According to r2SCAN with HSE06 band edges, YRh2 on CdS(0001) (remark: this method failed its lab check) has a ΦBn of -0.79 eV and a ΦBp of 2.95 eV. According to r2SCAN with HSE06 band edges, c-BN(001) covered by CuGa₂ (remark: this method failed its lab check) has a ΦBn of 2.87 eV and a ΦBp of 2.91 eV. According to DFT (r2SCAN), Cl as an interstitial at the interface of ScSi(010) on Si(001) (1.69×10¹⁴ per cm²) (remark: another sort of site lies lower; the Fermi level reaches a band edge; a lone dopant may differ; an idealized interface; this method failed its lab check) has an electron Schottky barrier height of -0.02 eV and a ΦBp of 0.80 eV. According to r2SCAN+rVV10 with HSE06 band edges, R-3m Bi3Se4(0001) on P-3m1 SnSe2(0001) (remark: this method failed a lab check: a barrier's change between two metals on one substrate) has a ΦBn of 0.18 eV and a ΦBp of 1.09 eV. According to r2SCAN with HSE06 band edges, AlP(110) covered by TaN (remark: this method failed a lab check: a barrier's change between two contacts on one III–V crystal; this method failed a lab check: a barrier's change between two nitrides or other such compounds on Si or Ge) has a ΦBn of 0.54 eV and a ΦBp of 1.71 eV. According to r2SCAN+rVV10 with HSE06 band edges, orthorhombic Cu₂GeTe₃(121) on a hexagonal LaBr₃(101̄0) substrate (remark: this method failed a lab check: a barrier's change between two metals on one substrate) has a ΦBn of 1.94 eV and a ΦBp of 2.47 eV. According to r2SCAN with HSE06 band edges, Si(111) covered by ZrOs₂ (remark: this method failed its lab check) has a ΦBn of 0.46 eV and a ΦBp of 0.66 eV. At the r2SCAN+rVV10 with HSE06 band edges level, Fm-3m LaH2(111) on P63/mmc BN(0001) (remark: this method failed a lab check: a barrier's change between two metals on one substrate) shows a ΦBn of 1.30 eV and a ΦBp of 4.21 eV.